Computed values

body-centered cubic gold(001) surface, 11.6 Å film; revPBE (remark: doubtful: it includes the strain energy of another functional's geometry); surface energy: 0.8 J/m2; vs experiment: Au (Fm-3m): mean surface energy = 1.4 J/m² (solid-vapor)
Al2InSb3(11-20) surface (No. 156), 9.0 Å film; DFT (PBE); surface energy: 0.4 J/m2
Al2NP(11-20) surface (No. 156), 3.5 Å film; DFT (r2SCAN) (remark: doubtful: it includes the strain energy of another functional's geometry); surface energy: 0.4 J/m2
SiO2 (P21), (100) surface, 13.0 Å film; DFT (PBEsol); surface energy: 1.7 J/m2; vs experiment: SiO2 (phase not stated): mean surface energy = 0.287 J/m² (surface free energy in vacuo)
Mg3Zn2O5 (Immm), (001) surface, 15.1 Å film; DFT (r2SCAN); surface energy: 1.8 J/m2
FeNi(100) surface (No. 129), 5.0 Å film; EAM (force field); surface energy: 2.0 J/m2
Al4CuRu(100) surface (No. 97), 11.9 Å film; DFT (LDA) (remark: doubtful: it includes the strain energy of another functional's geometry); surface energy: 1.9 J/m2
VCr3B3C (Amm2), (010) surface, 5.9 Å film; PET-OMat-S (machine-learned potential); surface energy: 3.5 J/m2
MoTaW(11-20) surface (No. 156), 11.3 Å film; DFT (PBEsol) (remark: doubtful: it includes the strain energy of another functional's geometry); surface energy: 3.2 J/m2
AlInN5Sc3(110) surface (No. 107), 8.9 Å film; SevenNet-l3i5 (machine-learned potential); surface energy: 0.8 J/m2
As2BIn(11-20) surface (No. 160), 5.7 Å film; DFT (PBEsol); surface energy: 0.2 J/m2
elemental rhodium (Rh), (001) surface, 11.5 Å film; MACE-MPA-0 (machine-learned potential); surface energy: 2.4 J/m2
In2BiTe3 (P-3m1), (10-10) surface, 7.7 Å film; DFT (PBEsol); surface energy: 0.4 J/m2
molybdenum (Mo), (110) surface, 6.7 Å film; MACE-MPA-0 (machine-learned potential); surface energy: 2.8 J/m2; vs experiment: Mo (Im-3m): mean surface energy = 1.96 J/m² (at melting point)
orthorhombic AsCa3N(001) surface, 6.6 Å film; DFT (PBEsol); surface energy: 0.8 J/m2
lithium aluminum disulfide (LiAlS2) (No. 160), (11-20) surface, 5.6 Å film; vdW-DF-cx (remark: doubtful: it includes the strain energy of another functional's geometry); surface energy: 0.6 J/m2
face-centered cubic elemental magnesium(001) surface, 6.8 Å film; DFT (PBE); surface energy: 0.7 J/m2; vs experiment: Mg (P63/mmc): mean surface energy = 0.79 J/m²
C54-titanium disilicide(001) surface, 8.5 Å film; DFT (PBEsol); surface energy: 2.2 J/m2
FeMn(101) surface (No. 123), 4.0 Å film; MEAM (force field); surface energy: 1.6 J/m2
AgCoCu3(010) surface (No. 44), 5.5 Å film; EAM (force field); surface energy: 1.5 J/m2
Cd2ZnTe3 (I-4m2), (100) surface, 6.9 Å film; DFT (PBE); surface energy: 0.2 J/m2
AsFe2Ni2P(11-20) surface (No. 166), 5.6 Å film; DFT (PBEsol); surface energy: 1.6 J/m2
CdO (Fm-3m), (001) surface, 16.3 Å film; MACE-MPA-0 (machine-learned potential); surface energy: 0.5 J/m2; vs experiment: CdO (Fm-3m): mean surface energy = 0.5 J/m² (rough surface enthalpy from heat of dissolution of powder, heat of solution calorimetry)
scandium orthoaluminate perovskite(001) surface, 7.5 Å film; MACE-MPA-0 (machine-learned potential); surface energy: 1.6 J/m2